{"formula": "free-standing (210) slab of antipolar orthorhombic (Pbca) ZrO2 with 8 cation layers", "case": "indexed on a 10.1 × 5.3 × 5.1 Å cell, with 6 H2O taken up on each face per 74 Å² cell", "xc": "r2SCAN+rVV10", "remark": "not checked against measurements", "interlayer relaxation between cation layers 1 and 2 relative to the bulk (numbered from the surface, averaged over both faces) [%]": 2.8, "interlayer relaxation between cation layers 2 and 3 relative to the bulk (numbered from the surface, averaged over both faces) [%]": -1.5, "interlayer relaxation between cation layers 3 and 4 relative to the bulk (numbered from the surface, averaged over both faces) [%]": 1.7, "interlayer relaxation between cation layers 4 and 5 relative to the bulk (numbered from the surface, averaged over both faces) [%]": -0.7}
{"formula": "P-3m1 hexagonal La2O3 (0001) film, free-standing, 4 cation layers", "case": "indexed on a 3.9 × 3.9 × 6.1 Å cell, at -2% biaxial strain, bare", "xc": "r2SCAN+rVV10", "remark": "this method missed its lab check", "interlayer relaxation between cation layers 1 and 2 relative to the bulk (numbered from the surface, averaged over both faces) [%]": 0.1, "interlayer relaxation between cation layers 2 and 3 relative to the bulk (numbered from the surface, averaged over both faces) [%]": 0.0}
{"formula": "free-standing (101) slab of polar orthorhombic (Pca21) Hf0.5Zr0.5O2 with 4 cation layers", "case": "polar axis c, Hf and Zr in alternate planes, 1×2 cell, with 1 × (O²⁻ added on the positive face and O²⁻ taken off on the negative face) per 74 Å² cell", "xc": "r2SCAN+rVV10", "remark": "not checked against measurements; it may have no barrier to the lower form; only metastable", "relative change in interlayer spacing from the bulk value for cation layers 1 and 2 (layer 1 at the positive face of the polarisation) [%]": -9.9, "relative change in interlayer spacing from the bulk value for cation layers 2 and 3 (layer 1 at the positive face of the polarisation) [%]": 3.6, "relative change in interlayer spacing from the bulk value for cation layers 3 and 4 (layer 1 at the positive face of the polarisation) [%]": -7.3}
{"formula": "substrate-free (001) film of beta-Ga2O3 (C2/m) made up of 3 cationic layers", "case": "indexed on a 12.2 × 3.0 × 5.8 Å cell, bare", "xc": "r2SCAN+rVV10", "remark": "this method missed its lab check; it may have no barrier to the lower form; only metastable", "deviation of the cation interplanar spacing d_1,2 from its bulk value (planes indexed from the higher-vacuum-level surface) [%]": 0.8, "deviation of the cation interplanar spacing d_2,3 from its bulk value (planes indexed from the higher-vacuum-level surface) [%]": 1.0}